amorphous In-Ga-Zn oxide (In:Ga:Zn = 3:2:1), O atom (bonded to 1 In and 2 Ga; 2.58 Å from the defect) at interstitial H (charge -1; as H on metal; nearest metals In at 1.8 Å, In at 1.9 Å, Ga at 2.9 Å, Ga at 3.0 Å and Ga at 3.1 Å); r2SCAN (remark: not checked against measurements; a learned potential made the glass; usually not the lowest form at this charge; includes a lasting rearrangement of the glass; without the cell's charged background, about 0.2 eV higher per unit of positive charge; with the core hole its sign may differ); O 1s BE shift (initial state only) vs. mean O BE of the defect-free film -0.06 eV; O 1s BE shift (initial state only, same atom, defective minus pristine) -0.15 eV
indium gallium oxide (amorphous, 2 In per 1 Ga), O atom (bonded to 2 In and 2 Ga; 3.49 Å from the defect) at an O vacancy holding one H (charge +1; as H on metal; the missing O was bonded to 1 In and 2 Ga; nearest metals Ga at 1.8 Å, Ga at 2.0 Å, In at 2.6 Å, In at 3.3 Å and In at 3.3 Å); r2SCAN (remark: not checked against measurements; a learned potential made the glass; without the cell's charged background, about 0.2 eV higher per unit of positive charge; with the core hole its sign may differ); O 1s BE shift (initial state only) vs. mean O BE of the defect-free film 0.28 eV; O 1s BE shift (initial state only, same atom, defective minus pristine) 0.15 eV
amorphous In-Ga-Zn-O (In:Ga:Zn = 1:4:1), O atom (bonded to 1 In and 2 Ga; 2.71 Å from the defect) at interstitial H (charge -1; as H on metal; nearest metals In at 1.8 Å, Ga at 2.2 Å, Ga at 2.5 Å, Ga at 2.7 Å and In at 2.8 Å); r2SCAN (remark: not checked against measurements; a learned potential made the glass; usually not the lowest form at this charge; includes a lasting rearrangement of the glass; without the cell's charged background, about 0.2 eV higher per unit of positive charge; with the core hole its sign may differ); O 1s BE shift (initial state only) vs. mean O BE of the defect-free film -0.15 eV; O 1s BE shift (initial state only, same atom, defective minus pristine) -0.07 eV
gallium zinc oxide (amorphous, 5 Ga per 1 Zn), O atom (bonded to 2 Ga and 1 Zn; 2.30 Å from the defect) at an O vacancy with one H 4.0 Å away (charge +1; as H on metal; the missing O was bonded to 3 Ga; the metals nearest to the vacant site are Ga at 1.7 Å, Ga at 2.1 Å, Ga at 2.4 Å, Ga at 3.0 Å and Ga at 3.4 Å); r2SCAN (remark: not checked against measurements; a learned potential made the glass; includes a lasting rearrangement of the glass; without the cell's charged background, about 0.2 eV higher per unit of positive charge; with the core hole its sign may differ); O 1s BE shift (initial state only) vs. mean O BE of the defect-free film 0.21 eV; O 1s BE shift (initial state only, same atom, defective minus pristine) -0.23 eV
amorphous In-Ga oxide (In:Ga = 1:1), O atom (bonded to 2 In and 1 Ga; to 1 In and 2 Ga without the defect; 2.14 Å from the defect) at an O vacancy (charge +2; the missing O was bonded to 3 In and 1 Ga; nearest metals In at 2.1 Å, Ga at 2.2 Å, In at 2.3 Å, In at 2.6 Å and Ga at 3.4 Å); r2SCAN (remark: not checked against measurements; a learned potential made the glass; without the cell's charged background, about 0.2 eV higher per unit of positive charge; with the core hole its sign may differ); O 1s BE shift (initial state only) vs. mean O BE of the defect-free film 0.26 eV; O 1s BE shift (initial state only, same atom, defective minus pristine) 0.11 eV
amorphous In-Ga-Zn oxide (In:Ga:Zn = 2:1:2), O atom (neighbours Ga at 1.81 Å (which has 4 O), Zn at 2.01 Å (3 O), In at 2.43 Å (6 O), In at 2.51 Å (6 O); 3.15 Å from the defect) at an O vacancy (charge 0; the missing O was bonded to 3 In and 1 Zn; nearest metals In at 1.7 Å, Zn at 1.8 Å, In at 2.1 Å, In at 2.6 Å and Zn at 3.5 Å); r2SCAN (remark: not checked against measurements; a learned potential made the glass; with the core hole its sign may differ); O 1s BE shift (initial state only) vs. mean O BE of the defect-free film 0.25 eV; O 1s BE shift (initial state only, same atom, defective minus pristine) 0.72 eV
amorphous InGaZnO4 of low density (5.24 g/cm³), O atom (bonded to 3 In and 1 Zn; 3.53 Å from the defect) at an O vacancy holding two H (charge 0; as two H on metals; the missing O was bonded to 1 In, 1 Ga and 1 Zn; nearest metals Ga at 1.7 Å, Zn at 2.0 Å, In at 2.6 Å, Zn at 3.0 Å and In at 3.6 Å); r2SCAN (remark: not checked against measurements; a learned potential made the glass; includes a lasting rearrangement of the glass; with the core hole its sign may differ); O 1s BE shift (initial state only) vs. mean O BE of the defect-free film 0.17 eV; O 1s BE shift (initial state only, same atom, defective minus pristine) -0.08 eV
gallium zinc oxide (amorphous, 1 Ga per 2 Zn), O atom (bonded to 1 Ga and 3 Zn; to 1 Ga and 2 Zn without the defect; 2.78 Å from the defect) at an O vacancy holding two H (charge 0; as two H on metals; the missing O was bonded to 1 Ga and 3 Zn; nearest metals Zn at 2.0 Å, Ga at 2.2 Å, Zn at 2.3 Å, Zn at 2.3 Å and Ga at 3.3 Å); r2SCAN (remark: not checked against measurements; a learned potential made the glass; with the core hole its sign may differ); O 1s BE shift (initial state only) vs. mean O BE of the defect-free film 0.10 eV; O 1s BE shift (initial state only, same atom, defective minus pristine) 0.39 eV
amorphous In-Ga-Zn-O (In:Ga:Zn = 1:2:1), O atom (bonded to 2 In and 2 Ga; 3.45 Å from the defect) at an O vacancy with one H 3.9 Å away (charge -1; as H on metal; the missing O was bonded to 1 In, 2 Ga and 1 Zn; the metals nearest to the vacant site are Ga at 1.8 Å, In at 2.0 Å, In at 2.2 Å, Zn at 2.5 Å and In at 3.2 Å); r2SCAN (remark: not checked against measurements; a learned potential made the glass; the structure isn't a minimum in HSE06; metals trap two of the electrons, and in HSE06 such forms are almost never as stable as charge +1; without the cell's charged background, about 0.2 eV higher per unit of positive charge; with the core hole its sign may differ); O 1s BE shift (initial state only) vs. mean O BE of the defect-free film -0.03 eV; O 1s BE shift (initial state only, same atom, defective minus pristine) -0.03 eV
amorphous In-Ga-Zn-O (In:Ga:Zn = 4:1:1), O atom (bonded to 2 In and 2 Ga; 3.50 Å from the defect) at interstitial H (charge -1; as a hydroxyl; nearest metals In at 2.5 Å, In at 2.5 Å, Zn at 2.5 Å, In at 2.8 Å and In at 3.0 Å); r2SCAN (remark: not checked against measurements; a learned potential made the glass; metals trap two of the electrons, and in HSE06 such forms are almost never as stable as charge +1; includes a lasting rearrangement of the glass; without the cell's charged background, about 0.2 eV higher per unit of positive charge; with the core hole its sign may differ); O 1s BE shift (initial state only) vs. mean O BE of the defect-free film -0.01 eV; O 1s BE shift (initial state only, same atom, defective minus pristine) 0.15 eV
indium gallium oxide (amorphous, 1 In per 5 Ga), O atom (neighbours Ga at 1.90 Å (which has 4 O), Ga at 1.98 Å (4 O), Ga at 2.01 Å (4 O); 1.87 Å from the defect) at an O vacancy (charge +2; the missing O was bonded to 3 Ga; nearest metals Ga at 1.8 Å, Ga at 1.9 Å, Ga at 3.3 Å, Ga at 3.5 Å and Ga at 3.6 Å); r2SCAN (remark: not checked against measurements; a learned potential made the glass; includes a lasting rearrangement of the glass; without the cell's charged background, about 0.2 eV higher per unit of positive charge; with the core hole its sign may differ); O 1s BE shift (initial state only) vs. mean O BE of the defect-free film 1.08 eV; O 1s BE shift (initial state only, same atom, defective minus pristine) 1.28 eV
amorphous-phase In2O3, O atom (bonded to 4 In; 3.29 Å from the defect) at an O vacancy with one H 2.8 Å away (charge -1; as H on metal; the missing O was bonded to 4 In; the metals nearest to the vacant site are In at 1.8 Å, In at 2.1 Å, In at 2.1 Å, In at 2.6 Å and In at 3.7 Å); r2SCAN (remark: not checked against measurements; a learned potential made the glass; it may ionize in a larger cell; metals trap two of the electrons, and in HSE06 such forms are almost never as stable as charge +1; without the cell's charged background, about 0.2 eV higher per unit of positive charge; with the core hole its sign may differ); O 1s BE shift (initial state only) vs. mean O BE of the defect-free film 0.32 eV; O 1s BE shift (initial state only, same atom, defective minus pristine) 0.09 eV
amorphous In-Ga-Zn-O (In:Ga:Zn = 5:1:3), O atom (bonded to 4 In; 3.77 Å from the defect) at an O vacancy with one H 2.4 Å away (charge -1; as H on metal; the missing O was bonded to 2 In, 1 Ga and 1 Zn; the metals nearest to the vacant site are In at 1.5 Å, In at 1.8 Å, Zn at 2.6 Å, Ga at 2.9 Å and Zn at 3.7 Å); r2SCAN (remark: not checked against measurements; a learned potential made the glass; it may ionize in a larger cell; metals trap two of the electrons, and in HSE06 such forms are almost never as stable as charge +1; without the cell's charged background, about 0.2 eV higher per unit of positive charge; with the core hole its sign may differ); O 1s BE shift (initial state only) vs. mean O BE of the defect-free film -0.27 eV; O 1s BE shift (initial state only, same atom, defective minus pristine) 0.05 eV
amorphous In-Ga-Zn-O (In:Ga:Zn = 2:3:1), O atom (bonded to 1 In, 1 Ga and 1 Zn; 3.83 Å from the defect) at an O vacancy (charge 0; the missing O was bonded to 2 In and 1 Ga; nearest metals Ga at 1.5 Å, In at 1.7 Å, In at 2.5 Å, Ga at 2.8 Å and Zn at 3.1 Å); r2SCAN (remark: not checked against measurements; a learned potential made the glass; with the core hole its sign may differ); O 1s BE shift (initial state only) vs. mean O BE of the defect-free film -0.16 eV; O 1s BE shift (initial state only, same atom, defective minus pristine) -0.10 eV
amorphous In-Ga oxide (In:Ga = 1:2), O atom (bonded to 1 In and 2 Ga; 3.40 Å from the defect) at an O vacancy with one H 3.6 Å away (charge -1; as H on metal; the missing O was bonded to 1 In and 2 Ga; the metals nearest to the vacant site are In at 1.5 Å, Ga at 1.7 Å, In at 2.5 Å, Ga at 3.0 Å and Ga at 3.3 Å); r2SCAN (remark: not checked against measurements; a learned potential made the glass; metals trap two of the electrons, and in HSE06 such forms are almost never as stable as charge +1; without the cell's charged background, about 0.2 eV higher per unit of positive charge; with the core hole its sign may differ); O 1s BE shift (initial state only) vs. mean O BE of the defect-free film 0.20 eV; O 1s BE shift (initial state only, same atom, defective minus pristine) -0.38 eV
indium zinc oxide (amorphous, 1 In per 2 Zn), O atom (bonded to 4 Zn; to 1 In and 4 Zn without the defect; 3.77 Å from the defect) at an O vacancy holding two H (charge 0; as two H on metals; the missing O was bonded to 1 In and 3 Zn; nearest metals Zn at 1.9 Å, Zn at 2.0 Å, In at 2.1 Å, Zn at 2.7 Å and Zn at 2.9 Å); r2SCAN (remark: not checked against measurements; a learned potential made the glass; with the core hole its sign may differ); O 1s BE shift (initial state only) vs. mean O BE of the defect-free film 0.29 eV; O 1s BE shift (initial state only, same atom, defective minus pristine) -0.21 eV